Simulation summary

## Cl8RbTlV2 in R-3
r2SCAN+U+rVV10 shifted to the HSE06 gap results
E_onset (direct absorption, α = 1/μm): 3.42 eV
calculated blueshift of the absorption onset from the bandgap: 0.03 eV
E_onset (direct absorption, α = 10/μm): 3.55 eV
α_direct at λ = 589 nm: 0.00 per μm
photovoltaic efficiency limit of a 0.5 μm film from direct optical transitions: 1.6 %

## Ga5Ir6Ni in Immm
r²SCAN results
spontaneous magnetization: 0.12 T
DOS spin polarization at E_F: -44 %

## CuAu6Al2 in Fmmm
r²SCAN results
elastic stiffness C11: 187 GPa
elastic stiffness C12: 141 GPa
elastic stiffness C13: 112 GPa
elastic stiffness C22: 149 GPa
elastic stiffness C23: 139 GPa
elastic stiffness C33: 183 GPa

## C8H24F6N2Tc in R-3
r2SCAN+rVV10 results
average atomic basin volume of nitrogen from Bader analysis: 7.3 Å3
average atomic basin volume of hydrogen from Bader analysis: 5.5 Å3
average atomic basin volume of technetium from Bader analysis: 10.4 Å3
average atomic basin volume of carbon from Bader analysis: 9.5 Å3
average atomic basin volume of fluorine from Bader analysis: 15.2 Å3

## GaMg4Pt2Si in P-6m2
r²SCAN results
shortest Pt–Ga bond length: 2.49 Å
shortest Pt–Si bond length: 2.49 Å
d_NN(Mg–Mg): 2.79 Å
shortest Mg–Pt bond length: 2.84 Å

## AgSTe in P1
r2SCAN + SOC results
VB spin splitting: 62 meV
spin-orbit-induced spin splitting in the conduction band: 96 meV

## CsHg2F5 in Immm
r2SCAN shifted to the HSE06 gap results
E_onset (direct absorption, α = 1/μm): 4.07 eV
calculated blueshift of the absorption onset from the bandgap: 0.82 eV
E_onset (direct absorption, α = 10/μm): 4.93 eV
α_direct at λ = 589 nm: 0.00 per μm
photovoltaic efficiency limit of a 0.5 μm film from direct optical transitions: 0.0 %

## AsMo5V6 in Immm
r²SCAN results
average QTAIM charge of V: 0.70 e
average QTAIM charge of Mo: -0.59 e
average QTAIM charge of As: -1.22 e